First-principles data

According to r²SCAN, an O atom (bonded to 2 In, 1 Ga and 1 Zn; 2.56 Å from the defect) at interstitial H (charge -1; as H on metal; nearest metals Ga at 1.7 Å, Zn at 1.8 Å, Ga at 2.5 Å, In at 2.9 Å and In at 3.2 Å) in non-crystalline InGaZnO₄ formed by cooling at 3 kelvin per picosecond (remark: not checked against measurements; a learned potential made the glass; usually not the lowest form at this charge; without the cell's charged background, about 0.2 eV higher per unit of positive charge; with the core hole its sign may differ) has an initial-state O 1s binding-energy shift (relative to its element's mean in the defect-free film) of -0.17 eV and an initial-state O 1s binding-energy shift (relative to the same atom without the defect) of -0.08 eV.